{"compound": "ordered LiTa0.75Nb0.25O3", "space_group": "#146", "system": "substitutional Co impurity at the Li site, Wyckoff 3a (0, 0, 0.75), at the chemical potential limit that most favors the defect", "method": "r2SCAN with HSE06 band edges", "remark": "further charges may be stable", "formation energy with Fermi level at valence band top (charge +4) [eV]": -7.85, "formation energy with Fermi level at valence band top (charge +3) [eV]": -7.11, "formation energy with Fermi level at valence band top (charge +2) [eV]": -5.72, "formation energy with Fermi level at valence band top (charge +1) [eV]": -3.23, "formation energy with Fermi level at valence band top (charge 0) [eV]": 0.76}
{"compound": "In0.378Ga0.622As", "space_group": "F-43m", "system": "random alloy", "method": "r2SCAN+rVV10", "mixing energy [meV/atom]": 17.7, "interaction parameter [eV per shared site]": 0.150, "density [g/cm³]": 5.48, "volume above Vegard's law [%]": -0.1}